Simulation summary

## β-Ga2O3 (010) surface without adsorbates, surface Ga atom (bonded to 4 O; 0.7 Å below the adsorbate-free surface's top heavy atom) beside reacted H2 (split into H (on Ga) and H (on O)), coverage 0.73 × 10¹⁴ cm⁻²
HSE06 ΔSCF on r2SCAN+rVV10 geometries results
remark: its lab check passed, but had no case like this; the surface is metastable, as it has a lower form; its calibration, in a metal, may not carry over; other products may be lower
core-level Ga 2p3/2 binding energy (from the vacuum level of the adsorbate-free surface, calibrated to one measured line): 1124.17 eV